{"formula": "Ta/N co-substituted polar orthorhombic ZrO2, Ta at 6.25% of the cation sublattice and N at 3.12% of the anion sublattice", "case": "stress-free, one quasi-random Zr30Ta2O62N2 cell, uniform polarization reversal through the tetragonal structure", "xc": "DFT (PBEsol)", "remark": "the same calculation in r2SCAN+rVV10 missed its lab check; real films switch at far lower fields", "intrinsic switching field from the maximum slope of the energy path, forward [MV/cm]": 10.1, "ideal coercive field from the steepest point of the switching energy profile, backward [MV/cm]": 11.1}
{"formula": "polar orthorhombic (Pca21) ZrO2 with La on 6.25% of the cation sites and F on 3.12% of the anion sites", "case": "stress-free, one quasi-random Zr30La2O62F2 cell, uniform polarization reversal through the tetragonal structure", "xc": "r2SCAN+rVV10", "remark": "this method missed its lab check; real films switch at far lower fields", "intrinsic switching field from the maximum slope of the energy path, forward [MV/cm]": 8.1, "ideal coercive field from the steepest point of the switching energy profile, backward [MV/cm]": 7.4}
{"formula": "Sc-doped polar orthorhombic Hf0.25Zr0.75O2 (Pca2₁) with Sc on 6.25% of cation sites and charge-compensating vacancies on 1.56% of O sites", "case": "stress-free, one quasi-random Zr23Hf7Sc2O63 cell, uniform polarization reversal with the polar and spacer layers swapping roles", "xc": "DFT-LDA", "remark": "the same calculation in r2SCAN+rVV10 missed its lab check; real films switch at far lower fields", "intrinsic switching field from the maximum slope of the energy path, forward [MV/cm]": 9.4, "ideal coercive field from the steepest point of the switching energy profile, backward [MV/cm]": 8.1}
{"formula": "Ca,Nb-codoped polar orthorhombic HfO2 (Pca2₁) with 3.12% Ca and 6.25% Nb on the cation sites", "case": "stress-free, one quasi-random Hf29Nb2CaO64 cell, uniform polarization reversal with oxygen crossing the cation planes, through Pbcm", "xc": "r2SCAN+rVV10", "remark": "this method missed its lab check; real films switch at far lower fields", "intrinsic switching field from the maximum slope of the energy path, forward [MV/cm]": 17.6, "ideal coercive field from the steepest point of the switching energy profile, backward [MV/cm]": 18.0}
{"formula": "Ba-doped polar orthorhombic ZrO2 (Pca2₁) with Ba on 6.25% of cation sites and charge-compensating vacancies on 3.12% of O sites", "case": "(111) film at +2% biaxial strain, one quasi-random Zr30Ba2O62 cell, uniform polarization reversal with oxygen crossing the cation planes, through Pbcm", "xc": "DFT-LDA", "remark": "the same calculation in r2SCAN+rVV10 missed its lab check; the polar phase is strongly distorted; real films switch at far lower fields", "intrinsic switching field from the maximum slope of the energy path, forward [MV/cm]": 15.2, "ideal coercive field from the steepest point of the switching energy profile, backward [MV/cm]": 14.4}
{"formula": "polar orthorhombic (Pca21) HfO2 with Y on 6.25% of the cation sites and compensating vacancies on 1.56% of the O sites", "case": "(001) film at 0% biaxial strain, one quasi-random Hf30Y2O63 cell, uniform polarization reversal through the tetragonal structure", "xc": "DFT-LDA", "remark": "the same calculation in r2SCAN+rVV10 missed its lab check; the tetragonal structure is no minimum here, so the path may pass by others; real films switch at far lower fields", "intrinsic switching field from the maximum slope of the energy path, forward [MV/cm]": 13.8, "ideal coercive field from the steepest point of the switching energy profile, backward [MV/cm]": 12.9}
{"formula": "wurtzite AlN co-doped with Mg (16.7% of cation sites) and Hf (16.7% of cation sites)", "case": "(0001) film at -1% biaxial strain, one quasi-random Al32Mg8Hf8N48 cell, uniform polarization reversal through the layered hexagonal structure", "xc": "r2SCAN+rVV10", "remark": "this method missed its lab check; real films switch at far lower fields", "intrinsic switching field from the maximum slope of the energy path, forward [MV/cm]": 28.4, "ideal coercive field from the steepest point of the switching energy profile, backward [MV/cm]": 27.9}
{"formula": "Lu-doped polar orthorhombic Hf0.5Zr0.5O2 (Pca2₁) with Lu on 6.25% of cation sites and charge-compensating vacancies on 1.56% of O sites", "case": "(111) film at 0% biaxial strain, one quasi-random Hf15Zr15Lu2O63 cell, uniform polarization reversal with oxygen crossing the cation planes, through Pbcm", "xc": "DFT-LDA", "remark": "the same calculation in r2SCAN+rVV10 missed its lab check; real films switch at far lower fields", "intrinsic switching field from the maximum slope of the energy path, forward [MV/cm]": 19.0, "ideal coercive field from the steepest point of the switching energy profile, backward [MV/cm]": 17.9}
{"formula": "polar orthorhombic (Pca21) HfO2 with La on 6.25% of the cation sites and compensating vacancies on 1.56% of the O sites", "case": "(111) film at +1% biaxial strain, one quasi-random Hf30La2O63 cell, uniform polarization reversal through the tetragonal structure", "xc": "r2SCAN+rVV10", "remark": "this method missed its lab check; real films switch at far lower fields", "intrinsic switching field from the maximum slope of the energy path, forward [MV/cm]": 12.7, "ideal coercive field from the steepest point of the switching energy profile, backward [MV/cm]": 10.3}
{"formula": "polar orthorhombic (Pca21) ZrO2", "case": "(011) film at -2% biaxial strain, uniform polarization reversal with the polar and spacer layers swapping roles", "xc": "DFT-LDA", "remark": "the same calculation in r2SCAN+rVV10 missed its lab check; real films switch at far lower fields", "intrinsic switching field from the maximum slope of the energy path, forward [MV/cm]": 9.1, "ideal coercive field from the steepest point of the switching energy profile, backward [MV/cm]": 9.1}
{"formula": "Pca2_1 ZrO2:Ca with 3.12% Ca on the cation sublattice and 1.56% compensating plus 3.12% uncompensated V_O on the O sublattice", "case": "stress-free, one quasi-random Zr31CaO61 cell, uniform polarization reversal with oxygen crossing the cation planes, through Pbcm", "xc": "r2SCAN meta-GGA", "remark": "the same calculation in r2SCAN+rVV10 missed its lab check; real films switch at far lower fields", "intrinsic switching field from the maximum slope of the energy path, forward [MV/cm]": 14.4, "ideal coercive field from the steepest point of the switching energy profile, backward [MV/cm]": 13.7}
{"formula": "Tb-doped polar orthorhombic ZrO2 (Pca2₁) with Tb on 6.25% of cation sites and charge-compensating vacancies on 1.56% of O sites", "case": "stress-free, one quasi-random Zr30Tb2O63 cell, uniform polarization reversal through the tetragonal structure", "xc": "r2SCAN+rVV10", "remark": "this method missed its lab check; real films switch at far lower fields", "intrinsic switching field from the maximum slope of the energy path, forward [MV/cm]": 7.1, "ideal coercive field from the steepest point of the switching energy profile, backward [MV/cm]": 5.4}